First-principles data

trigonal La9Co2Sn3 in P-3m1, No. 164 by DFT (PBEsol) => density of states N(E) averaged over approximately EF ± 0.4 eV 0.860 states/eV per atom